Calculations on Ru dissolved in TiAl$_3$ (titanium trialuminide) (space group I4/mmm, no. 139) (rich limits from the elemental reference phases or the onset of spontaneous vacancy formation, neglecting secondary compound phases) with optB86b-vdW on r2SCAN geometries (remark: the same calculation in r2SCAN missed its lab check; this route is in doubt) yield a Ti-rich equilibrium activation enthalpy of diffusion via V_Al, with its most stable site as the zero of energy of 2.55 eV and an equilibrium E$_a$ for Al-vacancy-assisted diffusion from the ground-state site, Al-rich of 4.97 eV. Calculations on Ta dissolved in Al$_3$Sc (scandium trialuminide) (space group Pm-3m, no. 221) (rich limits from the elemental reference phases or the onset of spontaneous vacancy formation, neglecting secondary compound phases) with optB86b-vdW on r2SCAN geometries (remark: the same calculation in r2SCAN missed its lab check; this route is in doubt) yield an equilibrium E$_a$ for Al-vacancy-assisted diffusion from the ground-state site, Al-rich of 4.76 eV and a Sc-rich equilibrium activation enthalpy of diffusion via V_Al, with its most stable site as the zero of energy of 2.15 eV. Calculations on dissolved Mo in CuAl2 (space group I4/mcm) (rich limits set by the pure elements or spontaneous vacancies, ignoring other compounds) with RPBE on r2SCAN geometries (remark: the same calculation in r2SCAN missed its lab check) yield a Cu-rich equilibrium activation enthalpy of diffusion via V_Al, with its most stable site as the zero of energy of 1.87 eV and an equilibrium E$_a$ for Al-vacancy-assisted diffusion from the ground-state site, Al-rich of 2.29 eV.